Computed values

## amorphous InGaZnO4 of low density (4.75 g/cm³), Zn atom (bonded to 4 O at 1.85 to 2.05 Å), defect-free, quenched sample 8
HSE06 on r2SCAN geometries results
remark: such values missed their lab check; a learned potential made the glass
⁶⁷Zn NQCC (C_Q): 31.8 MHz